First-principles data

HSE06 gives Cr on B's site in BN [F-43m] (charge +1, spin 1, about Td symmetry, nucleus: Cr with 4 N at 1.77 Å, part of the defect and with the most spin) (remark: transition-metal guests' couplings missed their lab check; the orbital term is left out, and may be large) a smallest-magnitude principal value of the ⁵³Cr hyperfine tensor of 14.0 MHz, an intermediate-magnitude principal value of the ⁵³Cr hyperfine tensor of 14.0 MHz, a ⁵³Cr hyperfine tensor eigenvalue with the largest absolute value of 14.0 MHz and a core contribution to the hyperfine constant A_iso(⁵³Cr) of 53.8 MHz.

HSE06 predicts that silicon-site chromium in zinc-blende Si0.5Ge0.5 (an ordered alloy, charge 0, spin 1, about Td symmetry, nucleus: Cr with 4 Ge at 2.48 Å, part of the defect and with the most spin) (remark: transition-metal guests' couplings missed their lab check; may be spin-contaminated; the orbital term is left out, and may be large) has a smallest-magnitude principal value of the ⁵³Cr hyperfine tensor of 13.3 MHz, an intermediate-magnitude principal value of the ⁵³Cr hyperfine tensor of 13.3 MHz, a ⁵³Cr hyperfine tensor eigenvalue with the largest absolute value of 13.3 MHz and a core contribution to the hyperfine constant A_iso(⁵³Cr) of 98.5 MHz.

HSE06 gives lanthanum-site chromium in hexagonal lanthanum oxide [P-3m1] (charge 0, spin 3/2, about Cs symmetry, nucleus: Cr with 4 O at 1.86 to 1.94 Å, part of the defect and with the most spin) (remark: transition-metal guests' couplings missed their lab check; the orbital term is left out, and may be large) a smallest-magnitude principal value of the ⁵³Cr hyperfine tensor of 26.7 MHz, an intermediate-magnitude principal value of the ⁵³Cr hyperfine tensor of 27.4 MHz, a ⁵³Cr hyperfine tensor eigenvalue with the largest absolute value of 30.3 MHz and a core contribution to the hyperfine constant A_iso(⁵³Cr) of 52.0 MHz.